According to r²SCAN, Mg$_3$GeN [Pm$\bar{3}$m, cubic] has a density of 3.48 g/cm³, a decomposition energy (negative if stable) of 100 meV per atom, a cohesive energy of 3.28 eV atom⁻¹ and a total DOS at the Fermi energy of 0.59 per eV per atom. According to HSE06, LiCaAlSb$_2$ [P3m1, trigonal] has a formation enthalpy of -0.71 eV atom⁻¹. According to r²SCAN, TlBaAlTa$_2$Si$_2$O$_{12}$ [P2$_1$2$_1$2$_1$, orthorhombic] has a density of 6.12 g/cm³, a decomposition energy (negative if stable) of 50 meV per atom and a cohesive energy of 6.53 eV atom⁻¹. At the TASK level, ordered Cd$_{0.5}$Zn$_{0.5}$As [Pca2$_1$, orthorhombic] shows a calculated difference between the minimum direct gap and the fundamental gap with the TASK functional of 0.15 eV. According to DD-r2SCANH with spin-orbit coupling, ZnAl$_2$SiN$_4$ [Pmc2$_1$, orthorhombic] has a calculated bandgap energy of 5.93 eV. At the r²SCAN level, the (100) facet of Mg$_3$PdP$_2$ [P$\bar{4}$m2, tetragonal] shows a surface energy per unit area of 0.68 J/m2. At the r2SCAN+D4 level, Th$_2$Te$_5$ [Cmcm, orthorhombic] shows a cell volume per atom of 31.9 Å³ per atom. At the Ziman's formula (on r2SCAN's electron-phonon coupling, with PBEsol's spin-orbit correction) level, Rb$_3$Au$_3$Zn$_4$ [P$\bar{3}$m1, trigonal] (spin-orbit: if heavy) shows a relative increase in electron-phonon resistivity with temperature at room temperature in r²SCAN (spin-orbit correction included, if any) of 0.343 % per K.